Computed values

1. fluorine-passivated Si(100)-2×1 surface with one fluorine atom on each dimer atom, etch step (*Si)CF3 → *SiF + CF2(g) (CF2 leaving; once the site has reacted with 2 F2; C in place of the reacting Si atom), computational cell spanning 1.18 nm² in the surface plane: r2SCAN+rVV10 (remark: may include the relief of strain in an etched pit; other bonds change too) zero-point correction to the reaction energy (to the separated products) -0.12 eV